Within PBEsol, La₃CoAl₃Si₂ (P-62m) is found to have a lowest optical phonon at the zone centre (negative if imaginary) of 100.5 cm⁻¹, a resistivity from phonons at 300 K (in the basal plane) of 65.02 μΩ cm, a resistivity from phonons at 300 K (along c) of 44.50 μΩ cm, an electron-phonon coupling constant λ of 0.309 and an electrons' mean free path at 300 K of 5.259 nm.

Mn₄GaAl (Cmmm) was studied in HSE06, where its density of states within about 0.2 eV of the Fermi level equals 0.555 states/eV per atom.

SrCu2SiS3Se (P1) was studied in PET-MAD-S 1.6 (machine-learned potential), where its volume equals 21 Å³ per atom.

RuPd₅ (P-62m) was studied in r2SCAN (remark: doubtful: two programs disagree under PBEsol), where its volume equals 15 Å³ per atom.

Within r2SCAN, MgScCuSn (F-43m) is found to have a density of 5.452 g/cm³, a mean distance to the nearest neighbour of 2.919 Å, a lattice constant a of 6.742 Å and a mean distance from the Cu site to its 8 nearest neighbours of 2.919 Å.

Within HISS, Hg₃ZnSe₂Te₂ (Amm2) is found to have a mean electron mass of 0.05 electron masses.

AuPSe2 (Pm) was studied in r2SCAN+D3(BJ), where its highest zone-centre vibration of the computed cell equals 464.3 cm⁻¹.

Within BEEF-vdW, Ca₃Ag₂Al (Cmmm) is found to have an energy of formation of -0.3 eV per atom.